Simulation summary

bare RuAl(110), N atom (bonded to 2 C, and to Al and Ru of the surface) of intact adsorbed pyridine, coverage 1.00 per nm² / r²SCAN ΔSCF on r²SCAN+rVV10 geometries (remark: its lab check passed, but had no case like this) / nitrogen 1s electron binding energy below the Fermi level after calibration against a single experimental peak: 398.35 eV
silicon (Si) (Fd-3m, cubic), interstitial tantalum atom at a 90° Shockley partial dislocation, Burgers vector 1/6⟨112⟩, line along ⟨110⟩, glide plane (111), core structure: glide set, with the double-period reconstruction, one defect per 15.4 Å of line / r2SCAN (remark: not checked against measurements) / Fermi level above the bulk VBM at which the defect at the core changes between charge states +1 and 0: 0.24 eV / charge transition level ε(+2/+1) in the bulk, relative to the VBM: 0.13 eV / charge transition level ε(+1/0) in the bulk, relative to the VBM: 0.27 eV / charge transition level ε(0/-1) in the bulk, relative to the VBM: 0.65 eV
a (111) superlattice of perovskite SrTiO3 and LaScO3, 1 and 1 cation planes in turn, stress-free, space group Pc, pseudocubic axes a ≤ b ≤ c / r²SCAN+rVV10 (remark: not checked against measurements; the cell is polar, so this may be a frozen ferroelectric's response; omits the quantum motion that keeps real SrTiO3 non-polar) / ionic polarization calculated from formal charges: 2.6 μC/cm2
F⁻-induced Si–N bond scission in Si(NH2)2F-NHSiH3 (a cluster representing silicon nitride) in water, associative pathway, 6 additional explicit waters, etchant concentration 1 mol/L / LC-ωPBE-D3(BJ)/SMD//B3LYP-D4 (remark: this method missed its lab check; in ωB97M-V/SMD it lies below a neighboring minimum, so is no barrier from that side) / Gibbs energy of the sixth transition state relative to the separated reactants (H transfer, 25 °C): -7.1 kJ/mol / Gibbs energy of the seventh transition state relative to the separated reactants (H transfer, 25 °C): 20.4 kJ/mol / Gibbs energy of the ninth transition state relative to the separated reactants (Si-N breaks, 25 °C): 31.3 kJ/mol
hafnon (hafnium silicate), N replacing O next to P replacing Si, charge -2, Cs symmetry, local vibrational mode: the 2nd highest of 3, in a phonon gap / PBEsol at r²SCAN's lattice (remark: its lab check passed, but had no case like this) / harmonic frequency: 767 cm-1
SiClCH3/HfSi(210) (Si termination, lattice parameters b < c < a) / rev-vdW-DF2 (remark: some starts fell apart, so it may be short-lived) / shortest bond from adsorbate Si to surface Si: 2.44 Å / shortest Si–Hf bond length between adsorbate and surface: 2.60 Å / shortest Cl–Hf bond length between adsorbate and surface: 2.57 Å / d(C–H) in the adsorbate: 1.10 Å / d(C–Si) in the adsorbate: 1.89 Å / d(Si–Cl) in the adsorbate: 2.35 Å
clean Si-Co-Si trilayer-terminated CoSi2(111), O atom (bonded to 2 H, and to Si of the surface) of intact adsorbed H2O, areal coverage of 0.91 per square nanometer / PBEsol ΔSCF on r²SCAN+rVV10 geometries (remark: its lab check passed, but had no case like this) / oxygen 1s electron binding energy below the Fermi level after calibration against a single experimental peak: 534.01 eV
indium phosphide (InP) (F-43m, cubic), pulled along [100] under a steady isostatic pressure of 8 GPa, otherwise free to deform, stress and strain zeroed after pressurization / r2SCAN (remark: past the first instability in r2SCAN) / volume strain εV in tension at ε = 33.8%: 6.9 % / volume strain εV in tension at ε = 35%: 6.1 %
amorphous InGaZnO4 capped with amorphous Al2O3, In atom (bonded to 6 O at 2.06 to 2.33 Å; 3.5 Å from the defect's centre; 4.3 Å into the amorphous InGaZnO4 from the interface) at a Ga vacancy with added 2 H (charge +1; 2.0 Å into the amorphous InGaZnO4 from the interface) in a stack / HSE06 (remark: one small model of the interface; includes a wider rearrangement of the stack; a lower structure may be missing) / In IAO charge (ground state): 1.20 e
ligand redistribution Si(CH3)4(g) + SiH2Cl2(g) → SiCl(CH3)3(g) + SiH2ClCH3(g) / transition-state theory with Eckart tunneling on ωB97M-V//ωB97X-D3(BJ) (remark: not checked against measurements) / log10 k at 100 °C (high-pressure limit, k in cm³ molecule⁻¹ s⁻¹): -46.0 / log10 k at 200 °C (high-pressure limit, k in cm³ molecule⁻¹ s⁻¹): -39.5 / log10 k at 300 °C (high-pressure limit, k in cm³ molecule⁻¹ s⁻¹): -35.2 / log10 k at 400 °C (high-pressure limit, k in cm³ molecule⁻¹ s⁻¹): -32.1
gas-phase ion-pair formation e⁻ + CH2=CHCN → C2H3⁺ + CN⁻ + e⁻, parent molecule: acrylonitrile / B2GP-PLYP-D3(BJ)//ωB97X-D3(BJ) (remark: not checked against measurements) / reaction threshold energy from thermochemistry at 0 K: 10.40 eV
amorphous In-Ga-Zn oxide (In:Ga:Zn = 5:1:3), O atom (neighbours Ga at 1.89 Å (which has 4 O), Zn at 2.02 Å (4 O), In at 2.24 Å (6 O), In at 2.42 Å (5 O); 2.7 Å from the defect) at an O vacancy (charge 0; the missing O was bonded to 4 In; nearest metals In at 1.7 Å, In at 1.9 Å, In at 2.1 Å, In at 2.6 Å and Zn at 3.2 Å) / LAK ΔSCF on r²SCAN geometries (remark: not checked against measurements; a learned potential made the glass; it may ionize in a larger cell) / core-electron binding energy shift ΔCEBE of O 1s from the O mean in the defect-free film: -0.08 eV
thermal TiSi2 ALD with TiI4 as the precursor followed by SiCl4 and then H2 as co-reactants on the Si-terminated (111) face of C54 TiSi2, doses: 10 Pa for 2 s then 100 Pa for 10 s then 100 Pa for 10 s, with 5 s purges / a mean-field microkinetic model on RPBE//rev-vdW-DF2 (worse than guessing on published processes) (remark: this model missed its lab check; saturation is unsure, as dense layers rebuild the surface; no growth of TiSi2; that may be false, as this functional puts deposition too far uphill) / net Si deposition per ALD cycle at 100 °C: 0.00 atoms/nm² / net Ti deposition per ALD cycle at 100 °C: 0.00 atoms/nm² / net Si deposition per ALD cycle at 200 °C: 0.00 atoms/nm² / net Ti deposition per ALD cycle at 200 °C: 0.00 atoms/nm² / net Si deposition per ALD cycle at 300 °C: 0.00 atoms/nm² / net Ti deposition per ALD cycle at 300 °C: 0.00 atoms/nm²
amorphous SiO2 with 4.1 OH per nm², tricarbonyl(trimethylenemethane)ruthenium adsorbed on a full inhibitor layer of butanoic acid (bound by nPrCOOH + OH* → C4H7O2* + H2O; 3.4 per nm²), 1.45 nm² cell, gas at 10 Pa / transition-state theory on ωB97M-V//r²SCAN+rVV10 (remark: not checked against measurements; one patch of a glass that a learned potential made; the slab has a lower form; with estimated vibrations) / log10(equilibrium coverage) of the molecularly adsorbed species at 250 °C, as a fraction of sites and with reactions neglected: -7.2
tungsten disilicide (WSi2) (I4/mmm, tetragonal), Ni replacing W / RPBE on r²SCAN geometries (remark: not checked against measurements; may not be converged with the cell's size) / Ni impurity formation energy, referenced to bulk Ni and bulk W: 1.60 eV
the reaction Rh(CH2CHCHCH2)(Cp)* + O* → Rh(cyclo[CCHCHCHCH])(CH2CHCHCH2)* + OH* on Rh(211) / r²SCAN+rVV10//rev-vdW-DF2 (remark: this method puts whole depositions too far uphill; the slab's lower magnetic state isn't used) / reaction energy at infinite separation of the adsorbed species: -1.20 eV
ZnEt2 adsorbed on bare hexagonal La2O3(0001), molecularly adsorbed at 0.83 per nm² / r²SCAN+rVV10 / adsorbate net charge from Bader analysis: -0.09 e / change in vacuum level on adsorption: 0.23 eV
breaking of the Si–F bond in Si(OH)F2-F by aqueous OH⁻, associative pathway, 3 additional explicit waters, etchant concentration 1 mol/L / DLPNO-CCSD(T)/CBS//B3LYP-D4 plus ωB97M-V/SMD solvation (remark: this method missed its lab check) / ΔG of the reactant complex vs. separated reactants (25 °C): -50.6 kJ mol⁻¹ / free energy of TS1 with respect to the isolated reactants at 25 °C (Si–O formation with 2 H transfers): 8.7 kJ mol⁻¹ / free energy ΔG of the reaction intermediate referenced to infinitely separated reactants (adduct, 25 °C): -72.5 kJ mol⁻¹ / free energy of the second transition state (Si–F bond breaking) relative to the isolated reactants at 25 °C: -32.6 kJ mol⁻¹ / Gibbs free energy of the product complex relative to the separated reactants at 25 °C: -54.0 kJ mol⁻¹
AlN(0001) with 0.75 ML NH2 + 0.25 ML NH3 on the surface Al atoms, inhibitor layer of butylphosphonic acid (bound by BuPO3H2 → PC4H10O3* + H*), slab cell with a surface area of 1.00 nm² / r²SCAN+rVV10 (remark: this method missed its lab check on layers' densities and losses; the polar slab has an unscreened field; this layer may not form) / reaction energy per newly adsorbed molecule as the surface density rises from 0 to 1 molecules/nm²: -1.61 eV / reaction energy per newly adsorbed molecule as the surface density rises from 1 to 2 molecules/nm²: -1.84 eV / reaction energy per newly adsorbed molecule as the surface density rises from 2 to 3 molecules/nm²: -1.59 eV / reaction energy per newly adsorbed molecule as the surface density rises from 3 to 4 molecules/nm²: -1.54 eV / reaction energy per newly adsorbed molecule as the surface density rises from 4 to 5 molecules/nm²: -0.79 eV
monoclinic ZrO2 (P21/c), Al on Zr's site next to a vacancy of O, charge -1, on the O site with 4 Zr at 2.15 to 2.27 Å, atom: Zr with 6 O at 2.07 to 2.30 Å, 2.1 Å from the defect / HSE06 ΔSCF on r²SCAN geometries (remark: such values missed their lab check, which had only other elements) / Zr 3d binding energy shift with respect to the pristine bulk: -1.41 eV
molybdenum disilicide (MoSi2), (3 2 -1) face, C11b structure, unreconstructed, vicinal to (110), third lowest-energy edge termination in PBEsol at midway chemical potentials, whose least coordinated atom is Mo with 5 neighbours, with 1 fewer Si atom per period than the crystal and its terraces would have / RPBE on rescaled PBEsol geometries (remark: not checked against measurements) / workfunction: 3.7 eV
Si–O bond-breaking reaction of the HF2⁻ anion with the aluminum silicate cluster Si(OH)3-OAl(OH)2(H2O) in water, associative pathway, 3 additional explicit waters, etchant concentration 1 mol/L / ωB97M-V/C-PCM//B3LYP-D4 (remark: this method missed its lab check; includes the metal's uptake of water; the metal may hold too few waters; forms with a further bridge, which can be much lower, were left out) / Gibbs free energy of the product complex relative to the separated reactants at 25 °C: -15.5 kJ mol⁻¹
fcc Cu(110) roughened by a two-layer-high mound of about one monolayer of its own atoms, A = 108 Å² per surface cell / r2SCAN (remark: not checked against measurements) / share of surface-reflected electrons that conserve k∥: 0.31 / interband share of electron reflection: 0.00
gaseous Te(OH)⁺, triplet, cation of: hydroxotellurium / r²SCAN-D4//ωB97X-D3(BJ) (remark: the singlet is spin-contaminated, so the true gap is probably about twice this) / electronic energy difference (singlet minus triplet): 0.29 eV
SrTiO3 (amorphous), reaction Ti-O + H2O → Ti-OH + H-O of one molecule with one Ti-O bond, at one 1.96 Å bond picked for a low product, with the attacked Ti bonded to 5 O, and the leaving O to 2 Ti and 1 Sr at angles of 103° and 121° to the bond, in the product / r²SCAN+rVV10 (remark: a learned potential made the glass; other bonds change too; the attacked bond doesn't fully break) / d(Ti–O) between the attacked and leaving atoms: 2.13 Å / distance from the molecule-derived O to the attacked Ti site: 2.31 Å / distance between the O of the molecule and the transferred H: 3.27 Å / leaving O–transferred H separation: 1.00 Å
dihafnium silicide (Hf2Si) (I4/mcm, tetragonal), complex of one Si atom on an Hf site and one Hf vacancy / RPBE + transition-state theory with r²SCAN vibrations (remark: the same calculation in r2SCAN missed its lab check on diffusion in compounds; a lower path may exist) / base-10 logarithm of the point-defect diffusivity (cm²/s) at 300 °C for migration within the basal plane: -22.8
layered hexagonal ZnO alloyed with Ca (33.3% of the cation sublattice), flat layers imposed, fully relaxed, single Zn32Ca16O48 SQS / HSE06 on r²SCAN+rVV10 geometries (remark: this method missed its lab check) / calculated VBM–CBM gap (counting any defect levels): 3.2 eV
full-Heusler Ga2RhLi, r2SCAN-optimized geometry / PBEsol + Boltzmann transport with a constant relaxation time (remark: the same calculation in r2SCAN missed its lab check on Hall coefficients for a constant mean free path) / weak-field ordinary Hall coefficient at 295 K: 0.978 ×10⁻¹⁰ m³/C
Mo(HF)NF3 adsorbed on Mo/N-terminated β-Mo2N(001) / rev-vdW-DF2 (remark: this method missed its lab check; some starts fell apart, so it may be short-lived) / E_form using solid Mo and HF, NH3 and H2 gases as references: -4.64 eV
gas-phase reaction Ir(Me-amd)(chd) → Ir(chd) + Me-amd, Me-amd: N,N'-dimethylacetamidinato, chd: 1,3-cyclohexadiene / PBE0-D3(BJ) / Ir-N bond length to the leaving ligand in the reactant: 2.067 Å / overall Wiberg-Mayer bond order between the leaving ligand and the rest of the complex: 0.88 / Bader fragment charge of the leaving ligand before dissociation: -0.44 e / electronic dissociation energy to unrelaxed fragments: 540 kJ mol⁻¹
bixbyite dysprosium oxide, Ti replacing Dy, Wyckoff 8a site, 6-fold coordinated by O, mean neighbour distance 2.28 Å / r²SCAN with HSE06 band edges (remark: such peaks were too low in GaN; this method missed its lab check on levels) / luminescence band maximum for radiative capture of a hole by the defect with charge 0: 2.88 eV
SiO2 on polar GaN surfaces, O atom (bonded to 3 Si at 1.72 to 1.81 Å; 4.6 Å from the defect's centre; 3.0 Å into the amorphous SiO2 from the interface at the Ga face (0001) of GaN) at an O vacancy (charge +2; 1.2 Å into the amorphous SiO2 from the interface at the Ga face (0001) of GaN) in a stack / HSE06 ΔSCF (remark: atoms' shifts narrowly missed their lab check; one small model of the interface; atoms move off their sites) / O 1s core-level shift relative to the same atom in the defect-free structure: 2.86 eV